| formula | space group | system | method | result |
|---|---|---|---|---|
| trigonal LuAl2Si2 | P-3m1, #164 | +1.6% biaxial (0001) strain at constant perpendicular cell length | HSE06 hybrid DFT | calculated band gap 0.00 eV |
| trigonal Ba3SrTa2O9 | P-3m1, #164 | -2% (0001) biaxial strain | EV93 | mean electronic relative permittivity 4.215; long-wavelength refractive index (mean over directions) 2.053; birefringence (extraordinary less ordinary index) -0.071 |